Calculated properties

Compound & Space group & Case & Functional & Remark & Result \\
\hline
cubic RhScSe & F-43m, #216 & - & optB88-vdW & - & lowest Γ-point phonon frequency excluding acoustic modes (imaginary reported as negative) 158.5 cm⁻¹ \\
tetragonal Al$_{5}$In$_{2}$As$_{7}$ & I-4m2, #119 & - & DFT (r2SCAN) & - & lowest Γ-point phonon frequency excluding acoustic modes (imaginary reported as negative) 45.37 cm⁻¹; orientation-averaged phonon thermal conductivity at room temperature 22.01 W/m-K; κ$_{ph}$(300 K) perpendicular to the c axis 27.77 W/m-K; direction-averaged lattice contribution to the thermal conductivity at room temperature with every element isotopically pure 22.04 W/m-K \\
TiWS2Te2 & P-6m2 & - & optPBE-vdW & - & lowest Γ-point phonon frequency excluding acoustic modes (imaginary reported as negative) 25.28 cm⁻¹ \\
orthorhombic ordered Ga$_{0.5}$Al$_{0.5}$As$_{0.75}$Sb$_{0.25}$ & Cmm2, #35 & +3% uniaxial strain along [010], other dimensions held & DFT (PBEsol) & - & lowest Γ-point phonon frequency excluding acoustic modes (imaginary reported as negative) 66.70 cm⁻¹ \\
tetragonal ordered AlP$_{0.2}$Sb$_{0.8}$ & I-4, #82 & +2.4% biaxial strain in the (001) plane & DFT (PBEsol) & - & lowest Γ-point phonon frequency excluding acoustic modes (imaginary reported as negative) 80.72 cm⁻¹; orientation-averaged phonon thermal conductivity at room temperature 22.98 W/m-K; κ$_{ph}$(300 K) perpendicular to the c axis 23.48 W/m-K; c-axis lattice thermal conductivity at room temperature 21.97 W/m-K; direction-averaged lattice contribution to the thermal conductivity at room temperature with every element isotopically pure 23.35 W/m-K \\
MgY2Rh2 & Immm & at 3 GPa & MACE-MPA-0 (machine-learned potential) & - & lowest Γ-point phonon frequency excluding acoustic modes (imaginary reported as negative) 98.32 cm⁻¹ \\
tetragonal B$_{2}$PAs & P-4m2, #115 & - & MACE-MPA-0 (machine-learned potential) & - & lowest Γ-point phonon frequency excluding acoustic modes (imaginary reported as negative) 216.0 cm⁻¹ \\
orthorhombic CuIrHf & Cmcm, #63 & -2.25% biaxial strain in the (010) plane, other dimensions held & DFT (PBEsol) & - & lowest Γ-point phonon frequency excluding acoustic modes (imaginary reported as negative) 85.70 cm⁻¹ \\
rhombohedral Mg$_{2}$AsSbO$_{6}$ & R-3, #148 & - & SevenNet-l3i5 (machine-learned potential) & - & lowest Γ-point phonon frequency excluding acoustic modes (imaginary reported as negative) -204.9 cm⁻¹ \\
tetragonal Al$_{3}$CoCr$_{2}$ & P4/mmm, #123 & - & HISS & not the ground state; doubtful: it relaxed to a cell whose proportions differ from the given one's by over 8% & lowest Γ-point phonon frequency excluding acoustic modes (imaginary reported as negative) 139.5 cm⁻¹ \\
orthorhombic W$_{2}$Ti$_{2}$CN$_{3}$ & Pmm2, #25 & - & DFT (PBEsol) & - & lowest Γ-point phonon frequency excluding acoustic modes (imaginary reported as negative) 123.4 cm⁻¹; electron-phonon mass enhancement parameter λ 0.400; electronic mean free path at room temperature 4.679 nm \\
orthorhombic strontium orthostannate & Cmce, #64 & -3% biaxial strain in the (100) plane & DFT (r2SCAN) & - & lowest Γ-point phonon frequency excluding acoustic modes (imaginary reported as negative) -47.20 cm⁻¹ \\